Simulation summary

Within HISS, Sn on In's site near the interface of amorphous HfO2 on amorphous In2O3 (3.0 Å into the amorphous In2O3 from interface 1) (remark: one site in one model; includes a wider rearrangement of the stack; the same calculation in HSE06 missed its lab check) is found to have a trap energy E_T − E_V for the +3/+1 transition, with respect to the a-In2O3 valence band of 1.60 eV.